First-principles data

DFT-PBEsol gives ordered Hf<sub>0.25</sub>Ti<sub>0.75</sub>Si (Pm, #6) a lattice parameter a of 5.036 Å, a cell length b of 3.654 Å and a cell parameter along the c axis of 6.565 Å.
DFT-PBEsol gives CoNiAl2 (Pmma) a lattice parameter a of 4.046 Å, a cell length b of 2.806 Å, a cell parameter along the c axis of 8.109 Å, a mass density of 6.191 g/cm³, an average nearest-neighbor distance of 2.452 Å and a minimum interatomic distance of 2.447 Å.
DFT-PBEsol predicts that Cd substituting for In (5-fold site) in γ-In2Se3 (P61) (1 in 12) has a lattice parameter a of 7.121 Å, a cell parameter along the c axis of 19.34 Å, an average distance from the impurity site to the 5 nearest atoms of 2.748 Å and a relative change in volume per atom of -1.180 %.
DFT (r2SCAN) gives ZrTa2C3 (P-3m1) a lattice parameter a of 3.207 Å and a cell parameter along the c axis of 7.869 Å.
DFT-PBE predicts that a zinc-for-scandium substitution (Zn<sub>Sc</sub>) in ScGaO<sub>3</sub> (R-3, #148) (1/8 substitution) has a lattice parameter a of 5.206 Å, a cell parameter along the c axis of 14.05 Å, an average distance from the impurity site to the 6 nearest atoms of 2.171 Å and a relative change in volume per atom of -0.286 %.
PBE+D3(BJ) gives an indium-for-tungsten substitution (In<sub>W</sub>) (site 3 of 3) in TaW<sub>3</sub>S<sub>4</sub>Se<sub>4</sub> (P3m1, #156) (1/9 substitution) a lattice parameter a of 3.295 Å, a cell parameter along the c axis of 24.69 Å, an average distance from the impurity site to the 6 nearest atoms of 2.676 Å and a relative change in volume per atom of 2.381 %.
DFT-PBEsol gives ZrTiGe<sub>2</sub>Si<sub>2</sub> (C2, #5) a lattice parameter a of 5.019 Å, a cell length b of 8.569 Å and a cell parameter along the c axis of 5.080 Å.
PBE+D3(BJ) gives ZrSn2S6 (P-3m1) a lattice parameter a of 3.658 Å and a cell parameter along the c axis of 17.33 Å.